First-principles data

Formula & Symmetry & Method & Remark & Result \\
\hline
hexagonal Pd$_{5}$Ga intermetallic & P$\bar{6}$2m, hexagonal & WC & doubtful: it includes the strain energy of another functional's geometry & formation energy -0.3 eV/atom \\
Ru10SiGe & C2/m & PET-OMat-S (machine-learned potential) & - & volume 14 Å³/atom \\